Simulation summary

LaGaAl₂O₆ (space group R3)
functional: PBE
lowest optical phonon at the zone centre (negative if imaginary): 120.1 cm⁻¹

ScAl5N6 (space group R3)
functional: SevenNet-l3i5 (machine-learned potential)
lowest optical phonon at the zone centre (negative if imaginary): 182.8 cm⁻¹